Simulation summary

1. orthorhombic NaLi₂VS₂Se₂ (Cmm2, No. 35): vdW-DF2 electron effective mass m* 2.11 m_0
2. tetragonal CsRb₃S₂ (P4̄m2, No. 115): r2SCAN meta-GGA electron effective mass m* 0.36 m_0
3. InGa4P5 (Imm2): GGA-PBEsol (remark: doubtful) electron effective mass m* 0.10 m_0
4. Cd2HgMg2S5 (R3m): r2SCAN meta-GGA electron effective mass m* 0.19 m_0
5. AlSc2In3N6 (P3m1): r2SCAN meta-GGA (remark: doubtful) electron effective mass m* 0.22 m_0
6. rhombohedral SbAlF₆ (R3̄, No. 148): r2SCAN meta-GGA electron effective mass m* 0.98 m_0
7. NaCaMgInBr6 (R3): HSE06 hybrid DFT electron effective mass m* 0.75 m_0
8. Al6As5Sb (P-4m2): DFT-LDA (remark: doubtful) electron effective mass m* 0.22 m_0
9. trigonal RbNiAsF₆ (P3, No. 143): GGA-PBEsol (remark: doubtful) electron effective mass m* 8.82 m_0
10. trigonal Pb₃Sn₃S₄Se₂ (P3m1, No. 156): r2SCAN meta-GGA (remark: doubtful: the gap is so narrow that the bands may be inverted) electron effective mass m* 0.27 m_0
11. hexagonal KBeSb (P6̄m2, No. 187): r2SCAN meta-GGA electron effective mass m* 0.45 m_0
12. monoclinic SrSc₂Te₄ (P2/m, No. 10): r2SCAN meta-GGA electron effective mass m* 0.46 m_0